According to RPA@r²SCAN, NiCuP2 (P-3m1) has a formation energy per atom of -0.14 eV/atom.
According to HSE06+D3(BJ), Ga1 In1 S2 (R3m) (biaxial ε_∥ = -1%, (0001) plane) has a computed minimum direct band gap of 2.216 eV.
According to PBEsol, Sr1 Zn2 (Cmmm) (remark: doubtful: the cell's symmetry or starting geometry may have kept it from a lower structure) has a density of states within about 0.4 eV of the Fermi energy of 0.698 states/eV per atom, a directionally averaged bare plasma frequency of 5.946 eV and a directionally averaged resistivity–mean free path product of 10.12 10⁻¹⁶ Ω m².
According to r2SCAN, tetragonal SrWO₄ (uniaxial [110] strain of +0.75%) has a V/N of 14.7 Å³/atom.
According to SevenNet-0+D3(BJ) (machine-learned potential), As1 Li1 O1 Sr2 (P4/mmm) has a bulk modulus K of 57 GPa.
At the PBEsol level, Au2 Ba1 Se1 Si1 Te3 (P1) shows a bulk modulus K of 27 GPa.
According to optB88-vdW, Ga1 Mn5 (Cmmm) (remark: doubtful: it includes the strain energy of another functional's geometry) has a formation energy per atom of -0.04 eV/atom.
According to PBEsol, PdPtAgIn (I4/mmm) (remark: without LO-TO splitting) has a highest-frequency Γ mode without LO–TO splitting of 196 cm⁻¹.
According to PBEsol, BaPb3Te4 (Cmmm) has a G_VRH of 21.30 GPa, a Hill-averaged Young's modulus of 54.43 GPa, a Poisson's ratio (Hill) of 0.278, a longitudinal acoustic velocity (polycrystalline average) of 3.057 km s⁻¹ and a transverse elastic wave velocity in the polycrystal of 1.696 km s⁻¹.
At the PET-OMat-S+D3(BJ) (machine-learned potential) level, In1 N4 Sc3 (Pmmm) (biaxial ε_∥ = -2.4%, (010) plane) shows a V/N of 11.2 Å³/atom.
At the SevenNet-0 (machine-learned potential) level, Nb5 O12 Ta1 Zr2 (P1) shows a G_VRH of 44.01 GPa, a Hill-averaged Young's modulus of 117.6 GPa, an ω_max(Γ) of the simulation cell of 625.1 cm⁻¹, an E_mix (ref. ZrNb₃O₆ and ZrTa₃O₆, both R3̄) of -5.742 meV atom⁻¹, a Poisson's ratio (Hill) of 0.336 and a longitudinal acoustic velocity (polycrystalline average) of 5.508 km s⁻¹.
At the vdW-DF-cx level, Br2 Cl2 Cs1 In1 Rb2 (P2/m) shows a V/N of 38.8 Å³/atom.